Calculated properties

r2SCAN meta-GGA run on TaBi₁₅Ba₂₄O₆₄ (R3m, No. 160) finished: calculated density = 6.59 g/cc, signed distance to the hull of all other phases (positive above) = 97 meV atom⁻¹, cohesive energy = 4.62 eV per atom
r2SCAN meta-GGA run on beta1-InMg₃ finished: calculated density = 3.51 g/cc, signed distance to the hull of all other phases (positive above) = -9 meV atom⁻¹, cohesive energy = 2.00 eV per atom, DOS at the Fermi level = 0.40 per eV per atom
r2SCAN meta-GGA run on TaMgLaSrO₆ (Pc, No. 7) finished: calculated density = 6.92 g/cc, signed distance to the hull of all other phases (positive above) = -10 meV atom⁻¹, cohesive energy = 6.63 eV per atom
GGA-PBEsol run on VHfGe (P4/nmm, No. 129) finished: calculated density = 10.41 g/cc, signed distance to the hull of all other phases (positive above) = -71 meV atom⁻¹, DOS at the Fermi level = 0.39 per eV per atom
r2SCAN meta-GGA run on Pt₂ScLaGe₂ (P3̄m1, No. 164) finished: calculated density = 10.00 g/cc, signed distance to the hull of all other phases (positive above) = -19 meV atom⁻¹, cohesive energy = 5.71 eV per atom, DOS at the Fermi level = 0.32 per eV per atom
r2SCAN+rVV10 run on H₁₂O₄PtHfF₁₂ (P1̄, No. 2) finished: calculated density = 3.86 g/cc, signed distance to the hull of all other phases (positive above) = 36 meV atom⁻¹, cohesive energy = 3.95 eV per atom
r2SCAN+rVV10 run on W₇PtSe₁₆ (P1, No. 1) finished: calculated density = 9.01 g/cc, signed distance to the hull of all other phases (positive above) = 115 meV atom⁻¹, cohesive energy = 4.98 eV per atom
r2SCAN meta-GGA run on Fe₃Y (R3̄m, No. 166) finished: calculated density = 6.75 g/cc, signed distance to the hull of all other phases (positive above) = 28 meV atom⁻¹, cohesive energy = 4.52 eV per atom, DOS at the Fermi level = 0.58 per eV per atom
r2SCAN meta-GGA run on Mn3CrSe6 (R-3) finished: calculated density = 5.44 g/cc, signed distance to the hull of all other phases (positive above) = 43 meV atom⁻¹, cohesive energy = 3.60 eV per atom, DOS at the Fermi level = 0.36 per eV per atom
r2SCAN meta-GGA run on NbTi₄SiSb₂ (I4/mcm, No. 140) finished: calculated density = 6.59 g/cc, signed distance to the hull of all other phases (positive above) = 24 meV atom⁻¹, cohesive energy = 5.00 eV per atom, DOS at the Fermi level = 0.77 per eV per atom
r2SCAN+D4 run on SbAsSe₃ (Pnma, No. 62) finished: calculated density = 5.37 g/cc, signed distance to the hull of all other phases (positive above) = 21 meV atom⁻¹
r2SCAN meta-GGA run on Ga₆Fe₆Y (Immm, No. 71) finished: calculated density = 7.57 g/cc, signed distance to the hull of all other phases (positive above) = -4 meV atom⁻¹, cohesive energy = 4.06 eV per atom, DOS at the Fermi level = 0.42 per eV per atom
r2SCAN+rVV10 run on Bi₂AgCa (P4/nmm, No. 129) finished: calculated density = 8.79 g/cc, signed distance to the hull of all other phases (positive above) = 44 meV atom⁻¹, cohesive energy = 3.05 eV per atom, DOS at the Fermi level = 0.44 per eV per atom
r2SCAN meta-GGA run on CsCl-type GaIr finished: calculated density = 15.69 g/cc, signed distance to the hull of all other phases (positive above) = 11 meV atom⁻¹, cohesive energy = 5.41 eV per atom, DOS at the Fermi level = 0.26 per eV per atom
r2SCAN+rVV10 run on Ga₂Sc (Imma, No. 74) finished: calculated density = 5.84 g/cc, signed distance to the hull of all other phases (positive above) = -16 meV atom⁻¹, cohesive energy = 4.07 eV per atom, DOS at the Fermi level = 0.50 per eV per atom
r2SCANh run on ReIn₁₅Se₁₆S₈ (P1, No. 1) finished: calculated density = 4.21 g/cc, signed distance to the hull of all other phases (positive above) = 130 meV atom⁻¹
r2SCAN+rVV10 run on Ga₂RuLa (Cmcm, No. 63) finished: calculated density = 8.01 g/cc, signed distance to the hull of all other phases (positive above) = 53 meV atom⁻¹, cohesive energy = 4.84 eV per atom, DOS at the Fermi level = 0.39 per eV per atom
r2SCAN+U run on Ni₂Li₄Si₃O₁₀ (C2/c, No. 15) finished: calculated density = 3.21 g/cc, signed distance to the hull of all other phases (positive above) = 44 meV atom⁻¹
r2SCAN meta-GGA run on BeGa2S4 (I-4) finished: calculated density = 3.41 g/cc, signed distance to the hull of all other phases (positive above) = 6 meV atom⁻¹, cohesive energy = 3.97 eV per atom
r2SCAN meta-GGA run on Ir₁₇MoMg₃₆ (P4/mmm, No. 123) finished: calculated density = 7.82 g/cc, signed distance to the hull of all other phases (positive above) = 59 meV atom⁻¹, cohesive energy = 3.79 eV per atom, DOS at the Fermi level = 0.32 per eV per atom
r2SCAN+U run on Cd2NiTeO6 (P21/c) finished: calculated density = 7.37 g/cc, signed distance to the hull of all other phases (positive above) = 9 meV atom⁻¹
r2SCAN meta-GGA run on Ca3Al8MoO16 (P1) finished: calculated density = 3.93 g/cc, signed distance to the hull of all other phases (positive above) = 104 meV atom⁻¹, cohesive energy = 6.17 eV per atom
r2SCAN+U run on MoTl₂F₅ (C2/c, No. 15) finished: calculated density = 6.88 g/cc, signed distance to the hull of all other phases (positive above) = -20 meV atom⁻¹
r2SCAN+U run on Mo₃Li₄O₈ (C2, No. 5) finished: calculated density = 4.55 g/cc, signed distance to the hull of all other phases (positive above) = 68 meV atom⁻¹
r2SCAN meta-GGA run on CoFeMn₁₄ (P4/mmm, No. 123) finished: calculated density = 6.67 g/cc, signed distance to the hull of all other phases (positive above) = 59 meV atom⁻¹, cohesive energy = 3.40 eV per atom, DOS at the Fermi level = 0.62 per eV per atom
r2SCAN meta-GGA run on InZrPd₂ (Fm3̄m, No. 225) finished: calculated density = 9.76 g/cc, signed distance to the hull of all other phases (positive above) = -28 meV atom⁻¹, cohesive energy = 4.82 eV per atom, DOS at the Fermi level = 0.65 per eV per atom
HSE06 hybrid DFT run on Pa₂LaO₆ (Immm, No. 71) finished: calculated density = 9.33 g/cc, signed distance to the hull of all other phases (positive above) = 43 meV atom⁻¹
r2SCAN meta-GGA run on SnAc₂Te (P4/mmm, No. 123) finished: calculated density = 7.43 g/cc, cohesive energy = 4.53 eV per atom, DOS at the Fermi level = 0.238 per eV per atom
r2SCAN+rVV10 run on anti-Ruddlesden–Popper Ca4As2O (I4/mmm) finished: calculated density = 3.47 g/cc, signed distance to the hull of all other phases (positive above) = -54 meV atom⁻¹, cohesive energy = 4.53 eV per atom
GGA-PBEsol run on Nb₂ZrC₃ (Immm, No. 71) finished: calculated density = 7.52 g/cc, signed distance to the hull of all other phases (positive above) = 18 meV atom⁻¹, DOS at the Fermi level = 0.32 per eV per atom
r2SCAN meta-GGA run on Na₄AlSnSi₂O₁₂P (Cc, No. 9), no spin finished: calculated density = 3.51 g/cc, cohesive energy = 5.32 eV per atom
r2SCAN0 run on Sr₇ZnZr₈B₁₆O₄₈ (P1, No. 1), no spin finished: calculated density = 4.11 g/cc